| Compound | Space group | Case | Functional | Remark | Defect formation enthalpy ΔH_f [eV] |
|---|---|---|---|---|---|
| intermetallic NbMoAg2Al4 | Pmm2, #25 | neutral vacant aluminum site (Va_{Al}) (site 4 of 4), vs. pure elements, 32 atoms/cell | HSE06 | doubtful: it includes the strain energy of another functional's geometry | 3.0 |
| intermetallic V5Co | Cmmm, #65 | neutral carbon interstitial (C_{i}), supercell of 36 atoms, under cobalt-rich conditions | r2SCAN+rVV10 | - | -0.8 |
| intermetallic Rh2CoAl4 | P4/mmm, #123 | neutral argon interstitial (Ar_{i}), vs. pure elements, 28 atoms/cell | PBEsol | - | 4.9 |
| potassium sodium gold oxide (K2Na3AuO4) | C2/m, #12 | neutral vacant potassium site (Va_{K}), vs. pure elements, 30 atoms/cell | PBEsol | - | 2.1 |
| molybdenum germanide (Mo2Ge3) | C2/m, #12 | neutral molybdenum interstitial (Mo_{i}), supercell of 30 atoms, under molybdenum-rich conditions | LDA | doubtful: it includes the strain energy of another functional's geometry | 0.0 |
| magnesium lanthanum iron oxide (MgLa2FeO6) | R-3, #148 | neutral vacant iron site (Va_{Fe}), vs. pure elements, 40 atoms/cell | r2SCAN | doubtful | 6.7 |
| S4Se4VW3 | P3m1, #156 | neutral vacant selenium site (Va_{Se}) (site 3 of 4), vs. pure elements, 36 atoms/cell | PET-OMat-S (machine-learned potential) | doubtful: it includes the strain energy of another functional's geometry | 2.7 |
| Be17Ta2 | R-3m | neutral Be vacancy (12-fold site), 38-atom cell, Ta-rich | HSE06 | doubtful: it includes the strain energy of another functional's geometry | 1.6 |
| ordered In0.5Ga0.5P | P-4m2, #115 | neutral antisite phosphorus on the indium sublattice (P_{In}) (site 1 of 2), vs. pure elements, 32 atoms/cell | HSE06 | doubtful: it includes the strain energy of another functional's geometry | 2.5 |
| intermetallic MgSc3Pt2 | Pmc21, #26 | neutral antisite magnesium on the platinum sublattice (Mg_{Pt}) (next to 4 Mg and 5 Sc), vs. pure elements, 24 atoms/cell | HSE06 | doubtful: it includes the strain energy of another functional's geometry | 3.6 |
| Cd5S2Se3 | C2 | neutral O interstitial, 40-atom cell, from the pure elements | HSE06 | - | 0.3 |
| Sc2Te3 (scandium sesquitelluride) | P-1, #2 | neutral copper interstitial (Cu_{i}), supercell of 30 atoms, under tellurium-rich conditions | PBEsol | - | 0.5 |
| SnGe6STe6 | Cm | neutral O interstitial, 42-atom cell, from the pure elements | PBEsol | - | -0.5 |
| Cl6GeTlV | P312, #149 | neutral vacant chlorine site (Va_{Cl}), vs. pure elements, 27 atoms/cell | PBEsol | - | 2.3 |
| Ge7Si4Sn3 | Imm2, #44 | neutral antisite silicon on the tin sublattice (Si_{Sn}) (site 1 of 3), vs. pure elements, 28 atoms/cell | optB88-vdW | doubtful: it includes the strain energy of another functional's geometry | -0.4 |
| intermetallic RhCu2Zn5 | C2/m, #12 | neutral antisite zinc on the rhodium sublattice (Zn_{Rh}), vs. pure elements, 32 atoms/cell | r2SCAN | - | 1.7 |
| S2Sb6Se3Te4 | P1, #1 | neutral antisite antimony on the sulfur sublattice (Sb_{S}) (site 1 of 2), vs. pure elements, 30 atoms/cell | PET-OMat-S+D3(BJ) (machine-learned potential) | - | 1.2 |
| Mg2Se4TeZn3 | R3m, #160 | neutral antisite tellurium on the selenium sublattice (Te_{Se}) (site 4 of 4), vs. pure elements, 40 atoms/cell | r2SCAN | - | 1.1 |
| Hf4AlC2Se | P-6m2 | neutral Se-on-C antisite, 32-atom cell, from the pure elements | PBEsol | - | 2.1 |
| CN4V2W3 | P3m1, #156 | neutral vacant nitrogen site (Va_{N}) (site 4 of 4), vs. pure elements, 40 atoms/cell | r2SCAN | - | 1.7 |
| ordered PbS0.5Se0.5 | Cm, #8 | neutral hydrogen interstitial (H_{i}), vs. pure elements, 36 atoms/cell | LDA | doubtful: it includes the strain energy of another functional's geometry | 0.5 |
| Sn3GeO5 | P21 | neutral Sn vacancy (site 2 of 3), 36-atom cell, from the pure elements | vdW-DF2 | doubtful: it includes the strain energy of another functional's geometry | 2.9 |
| intermetallic V6Ni7 | R-3m, #166 | neutral vacant vanadium site (Va_{V}) (14-fold site), supercell of 52 atoms, under nickel-rich conditions | r2SCAN | doubtful | 2.1 |
| Hg2Zn4SeTe5 | P3m1 | neutral Zn-on-Hg antisite (next to 3 Se and 1 Te), 48-atom cell, from the pure elements | r2SCAN | - | -0.9 |
| intermetallic Sr3RhIn3Sn2 | P31m, #157 | neutral vacant indium site (Va_{In}), vs. pure elements, 27 atoms/cell | r2SCAN+SOC | doubtful: it includes the strain energy of another functional's geometry | 1.5 |
| intermetallic BaMgGa3 | I-4m2, #119 | neutral antisite barium on the magnesium sublattice (Ba_{Mg}), vs. pure elements, 25 atoms/cell | HSE06 | doubtful: it includes the strain energy of another functional's geometry | 1.9 |
| intermetallic La5Rh2Bi | Fmmm, #69 | neutral bismuth interstitial (Bi_{i}), vs. pure elements, 32 atoms/cell | PBEsol | - | -0.4 |
| As2Nb5P4Ta | P1, #1 | neutral antisite phosphorus on the tantalum sublattice (P_{Ta}), vs. pure elements, 48 atoms/cell | HSE06 | doubtful: it includes the strain energy of another functional's geometry | 4.8 |
| trigonal BaSi2 | P-3m1 | neutral K interstitial, 54-atom cell, Si-rich | AM05 | doubtful: it includes the strain energy of another functional's geometry | 2.8 |
| AsHfPTi | P63mc, #186 | neutral vacant arsenic site (Va_{As}), vs. pure elements, 32 atoms/cell | r2SCAN | - | 3.7 |
| YZrMo4 | F-43m | neutral Y-on-Zr antisite, 24-atom cell, from the pure elements | LDA | doubtful: it includes the strain energy of another functional's geometry | 0.5 |
| Ga4In4Se7Te | P1, #1 | neutral antisite tellurium on the indium sublattice (Te_{In}) (site 4 of 4), vs. pure elements, 32 atoms/cell | HSE06+D3(BJ) | doubtful: it includes the strain energy of another functional's geometry | 2.5 |